First-principles data

At the ωB97X-D3(BJ) level, the gas-phase ligand exchange MoO2F2 + SiH(CH3)3 → MoH(O)2F + SiF(CH3)3 shows an interatomic distance R(Mo-H) of the newly created bond in the first product of 1.70 Å, a BO_Mayer(Mo–H) of the new bond in product 1 of 0.93, a Hirshfeld charge q(Mo) in the first product of 0.97 e, a r(Si–F) for the bond formed in the second product of 1.62 Å, a Mayer bond order between the newly bonded Si and F atoms in the second product of 1.07 and a Hirshfeld charge on Si in the second product of 0.45 e. According to ωB97X-D3(BJ), the reactant complex of the gas-phase protolysis MoH2(EtCp)2 + HCl → MoH(EtCp)2Cl + H2 (singlet) has a Mo–H separation for the bond that undergoes scission in the reaction of 1.68 Å, a Mo-H MBO (bond broken on reaction) of 0.80, a H–Cl separation for the bond that undergoes scission in the reaction of 1.32 Å, a H-Cl MBO (bond broken on reaction) of 0.86, a Mo-Cl bond distance (bond that forms during the reaction) of 3.91 Å and a Mo-Cl Mayer bond order (bond formed by the reaction) of 0.05.